DFT results

crystal; space group; system; method; result
HfSi2As2S2; P-3m1; temperature: 300; HSE06+D3; lattice thermal cond. κ_latt ∥ c (T = 300 K, HSE06, Boltzmann eq.) 2.10 W/(m·K)
LaCdScO4; Pnma; -; an independent-particle absorption spectrum (r2SCAN, shifted to HSE06's gap); "zero-frequency birefringence at the independent-particle level 0.065; polarization-dependent absorption edge shift 0.36 eV; long-wavelength refractive index (IPA) 2.08; high-frequency dielectric constant ε∞ in the independent-particle approximation 4.33; α at λ = 589 nm 0.00 per μm; birefringence at 589 nm (if below the direct band gap) 0.069"
Cu3Sn2Si3P6; I-43m; -; r2SCAN; net spin moment 0.00 μB per atom
Sc6Ti2O13(010); Amm2; -; LDA; γ_surf 1.01 J/m2